Calculated properties

hexagonal Lu1 Zr3 (P-6m2) by HSE06 hybrid DFT → formation energy 0.0 eV/atom